CCSD(T)-corrected RPA+rSE//r2SCAN+rVV10 run on InMe3 adsorbed on α-quartz SiO2(0001) with 9.7 geminal silanols per nm², non-dissociative adsorption, θ = 0.70 nm⁻² (remark: not checked against measurements; the cluster correction is less sure than usual) finished: energy of adsorption, negative when adsorption is favorable = -0.63 eV
rev-vdW-DF2 run on SiCl3I adsorbed on the Si-terminated C54-TiSi2(111) surface precovered with 8.8 Si atoms/nm², A = 1.36 nm² (remark: this method missed its lab check on clean surfaces) finished: Ead (negative = bound) = -0.49 eV, change in adsorbate binding energy from the clean surface (positive = weakened, negative = strengthened) = -0.03 eV
ωB97M-V//r2SCAN+rVV10 run on HNEt2 adsorbed on a free monolayer of MoS2, non-dissociative adsorption, θ = 0.72 nm⁻² (remark: not checked against measurements) finished: energy of adsorption, negative when adsorption is favorable = -0.52 eV
optB88-vdW//rev-vdW-DF2 run on SiH4 adsorbed on Mo(110) precovered with 2.7 N(CH3)2 per nm², 1.12 nm² cell (remark: the same calculation in rev-vdW-DF2 missed its lab check on clean surfaces; the layer rearranges into a higher form than its reference, and a lower one may exist; an adsorbed state may be short-lived; it may split as it lands) finished: Ead (negative = bound) = -2.18 eV, change in adsorbate binding energy from the clean surface (positive = weakened, negative = strengthened) = 0.08 eV